Computed values

Compound	Space group	System	Functional	Remark	Result
ordered Ba$_{2}$CN$_{2}$BrI$_{0.5}$Cl$_{0.5}$	#1	-	r2SCAN meta-GGA	-	volume per atom 27.2 A^3/atom
titanium palladium sulfide Ti$_{4}$PdS$_{8}$	#119	(110)-oriented surface, 9.9 Å thick film	vdW-DF	doubtful: it includes the strain energy of another functional's geometry	E$_{surf}$ 0.35 J/m2
ZrNb$_{2}$Al intermetallic	#123	Al-site Sn, 1 of 8 replaced	r2SCAN meta-GGA	-	lattice parameter a 4.032 Å; lattice parameter c 4.623 Å; ⟨d⟩ from the doped site to its 12 NNs 3.031 Å; relative change in volume per atom 0.850 %
La$_{4}$SbP$_{2}$Se	#10	P-site C (site 1 of 2), 1 of 8 replaced	r2SCAN+D4	-	DOS within ~0.4 eV of E$_{F}$ 0.273 states/eV per atom
Ti$_{3}$NbMn$_{4}$ intermetallic	#47	Ti-site vanadium (14-fold site), 1 of 12 replaced	DFT (PBEsol)	-	DOS within ~0.4 eV of E$_{F}$ 0.950 states/eV per atom
Ti$_{2}$V$_{4}$W$_{3}$ intermetallic	#164	(10$\bar{1}$0)-oriented surface, 11.3 Å thick film	HSEsol	-	DOS within ~0.2 eV of E$_{F}$ 0.906 states/eV per atom
ordered Pd$_{4}$Te$_{0.5}$Se$_{0.5}$	#5	-	r2SCAN meta-GGA	-	density 10.92 g cm⁻³; mean nearest-neighbour (NN) spacing 2.575 Å; lattice parameter a 9.794 Å; b 4.914 Å; lattice parameter c 8.099 Å; conventional-cell β 124.4 degrees
Ti2Fe	I4/mmm	(110) surface, 12.5 Å film	HSE06 hybrid DFT	-	calculated energy band gap 0.00 eV
cubic mercuric fluoride (110)	-	21.5 Å thick film	vdW-DF	-	conduction band minimum below the vacuum level 6.10 eV
MgSc$_{6}$Ir$_{5}$ intermetallic	#71	(001)-oriented surface, 20.6 Å thick film	DFT (PBEsol)	-	E$_{vac}$ − E$_{F}$ 3.79 eV
Sb2STe2	R-3m	sheet, 2 layers	r2SCAN+D3(BJ)	-	cleavage energy E$_{cl}$ 0.33 J/m2
indium gallium telluride InGa$_{4}$Te$_{7}$	#31	-	DFT-LDA	-	calculated largest gap near E$_{F}$ 1.005 eV; calculated energy of the lowest unoccupied state relative to the highest occupied state 0.000 eV
AuCuIn$_{4}$ intermetallic	#123	(101)-oriented surface, 14.8 Å thick film	r2SCAN meta-GGA	-	DOS within ~0.2 eV of E$_{F}$ 0.384 states/eV per atom
LaH2I	P-3m1	-	r2SCAN+D3(BJ)	-	calculated largest gap near E$_{F}$ 2.507 eV; calculated energy of the lowest unoccupied state relative to the highest occupied state 2.507 eV
La$_{4}$Co$_{2}$Zn$_{2}$Cd intermetallic	#10	-	MS1	-	DOS within ~0.4 eV of E$_{F}$ 0.792 states/eV per atom
AuAsO3	C2/m	-	HISS+SOC	-	m$_{e}$* 0.41 m_e